Calculated properties

Calculations on B on Hf's site in monoclinic HfO2 (P21/c) (charge +1, spin 1, about C1 symmetry, nucleus: Hf with 7 O at 2.03 to 2.20 Å, 4.39 Å from the atom with the most spin) with DD-PBE0 on HSE06 geometries (remark: a lower, rearranged state exists) yield a net spin within the atom's Voronoi cell of -0.013 electrons.
With ωB97M-V//ωB97X-D3(BJ), we obtain for the gas-phase dissociative electron attachment e⁻ + Hf(vinyl)Cl3 → Hf(vinyl)Cl2⁻ + Cl (remark: not checked against measurements) a minimum energy thermochemically required for the reaction at 0 K of 4.00 eV.
With r2SCAN+rVV10, we obtain for the etch step (*O)3SiF + SF4(g) → (*O)2SiF2 + *OSF3 (SF4 breaking the Si-O back bond) on α-cristobalite SiO2(101) with 4.9 single silanols per nm² (1.63 nm² cell) a final-state length of the newly formed Si–F bond of 1.58 angstrom and a final-state length of the newly formed O–S bond of 1.73 angstrom.
With r2SCAN meta-GGA, we obtain for tetragonal (P42/nmc) HfO2 with Y on 6.25% of the cation sites, Gd on 6.25% of the cation sites and compensating vacancies on 3.12% of the O sites (stress-free, one quasi-random Hf28Y2Gd2O62 cell) (remark: not checked against measurements; the tetragonal cell is distorted, and is tetragonal only on average) an average ion-clamped dielectric constant ε_∞ of 4.62.